diamond cubic Si (Fd-3m), Sc on Si's site, charge 0, spin 1/2, about Cs symmetry, nucleus: Si with 3 Si at 2.32 Å and 1 Sc at 2.67 Å, with the most spin by DD-PBE0 on HSE06 geometries (remark: sensitive to the k-mesh; rough, as it's sensitive to the k-mesh; the isotropic part lacks core polarization) -> isotropic ²⁹Si hyperfine coupling a -53.5 MHz, axial ²⁹Si hyperfine coupling b (A∥ = a + 2b) -40.5 MHz
N2H4* → NH2NH* + H* on EtCp-precovered Ru(0001) (1.3 EtCp/nm²), slab area 1.59 × 10⁻¹⁴ cm² per cell by harmonic transition-state theory on rev-vdW-DF2 (remark: this method missed its lab check on clean surfaces' barriers) -> log10 of the forward rate constant in s⁻¹ (200 °C) 6.1, log10 of the forward rate constant in s⁻¹ (300 °C) 7.4, log10 of the forward rate constant in s⁻¹ (400 °C) 8.3, log10 of the backward rate constant in s⁻¹ (300 °C, per site at unit coverages) 0.4